DFT results

When the (010) ordered In$_{0.8}$Ga$_{0.2}$As$_{0.4}$Sb$_{0.6}$ surface [Cm] (8.9 Å thick film) is calculated with PBEsol+D3 (remark: doubtful: it includes the strain energy of another functional's geometry), the γ$_{surf}$ is 0.60 J m⁻².
We ran PBE+D3(BJ) on the (11-20) surface of Si2CGe [R3m] (5.3 Å film) and found that its γ$_{surf}$ is 1.50 J m⁻².
We ran PBEsol on the (100) ZrNiSi$_2$ surface [Pmn2$_1$] (3.8 Å thick film) and found that its γ$_{surf}$ is 1.71 J m⁻².
When the (001) surface of gamma-SnF2 [P41212] (12.4 Å film) is calculated with rSCAN (remark: doubtful: it includes the strain energy of another functional's geometry), the γ$_{surf}$ is 0.09 J m⁻².
We ran CHGNet 0.3.0 (machine-learned potential) on the (110) NiCuO$_4$ surface [Imma] (7.9 Å thick film) and found that its γ$_{surf}$ is 0.53 J m⁻².
We ran PBE on the (0001) α-scandium surface (15.3 Å thick film) (remark: doubtful: it includes the strain energy of another functional's geometry) and found that its γ$_{surf}$ is 1.29 J m⁻².
We ran PET-OMat-S (machine-learned potential) on the (001) nickel monoboride surface [Cmcm] (5.9 Å thick film) and found that its γ$_{surf}$ is 2.41 J m⁻².
When the (11$\bar{2}$0) WC-type molybdenum mononitride surface [P$\bar{6}$m2] (7.2 Å thick film) is calculated with PET-OMat-S (machine-learned potential), the γ$_{surf}$ is 1.73 J m⁻².
When the (001) titania surface [Pnma] (18.1 Å thick film) is calculated with PBE, the γ$_{surf}$ is 0.73 J m⁻². When TiO2 (rutile, P42/mnm) is measured, the mean surface energy is 2.2 J/m² (anhydrous surface).
When the (110) surface of rock-salt ScP [Fm-3m] (9.3 Å film) is calculated with PBEsol, the γ$_{surf}$ is 1.75 J m⁻².
We ran SevenNet-0 (machine-learned potential) on the (001) facet of tetrarooseveltite (bismuth(III) arsenate) (11.6 Å thick film) and found that its γ$_{surf}$ is 0.44 J m⁻².
When the (100) Nb$_2$W$_2$Mo surface [C2/m] (13.2 Å thick film) is calculated with PET-MAD-S 1.6 (machine-learned potential), the γ$_{surf}$ is 3.41 J m⁻².
When the (100) BaScO$_2$I surface [Cmcm] (9.1 Å thick film) is calculated with SevenNet-l3i5+D3(BJ) (machine-learned potential), the γ$_{surf}$ is 1.11 J m⁻².
We ran PBE on the (11-20) surface of In3Al2As2Sb3 [R3m] (8.9 Å film) and found that its γ$_{surf}$ is 0.37 J m⁻².
When the (010) GeSiN$_2$O surface [Cm] (6.0 Å thick film) is calculated with r²SCAN (remark: doubtful: it includes the strain energy of another functional's geometry), the γ$_{surf}$ is 2.04 J m⁻².
When the (111) Be$_3$Mn surface [Pm$\bar{3}$m] (9.3 Å thick film) is calculated with MACE-MPA-0 (machine-learned potential), the γ$_{surf}$ is 2.24 J m⁻².
We ran MEAM (force field) on the (100) Fe$_2$Co surface [Fmmm] (4.3 Å thick film) and found that its γ$_{surf}$ is 2.39 J m⁻².
We ran SevenNet-l3i5 (machine-learned potential) on the (001) ordered Ge$_{0.5}$Si$_{0.5}$O$_2$ surface [P2$_1$] (21.1 Å thick film) and found that its γ$_{surf}$ is 1.42 J m⁻².
We ran r²SCAN on the (11$\bar{2}$0) ScTlS$_2$ surface [P6$_3$/mmc] (5.6 Å thick film) and found that its γ$_{surf}$ is 0.69 J m⁻².
When the (100) ordered Zr$_{0.5}$Ti$_{0.5}$O$_2$ surface [Pmma] (5.8 Å thick film) is calculated with PBE (remark: doubtful: it includes the strain energy of another functional's geometry), the γ$_{surf}$ is 0.72 J m⁻².
When the (001) surface of rock-salt ZrN [Fm-3m] (11.5 Å film) is calculated with PBEsol (remark: doubtful: it includes the strain energy of another functional's geometry), the γ$_{surf}$ is 1.72 J m⁻².
We ran PBEsol on the (110) ordered Ta$_{0.5}$Nb$_{0.5}$ surface [Pm$\bar{3}$m] (11.6 Å thick film) and found that its γ$_{surf}$ is 2.45 J m⁻².
We ran revPBE on the (001) europium(II) telluride surface [Fm$\bar{3}$m] (6.4 Å thick film) (remark: doubtful: it includes the strain energy of another functional's geometry) and found that its γ$_{surf}$ is 0.14 J m⁻².
We ran AM05 on the (11$\bar{2}$0) LiCrSSe surface [R3m] (3.6 Å thick film) (remark: doubtful: it includes the strain energy of another functional's geometry) and found that its γ$_{surf}$ is 0.49 J m⁻².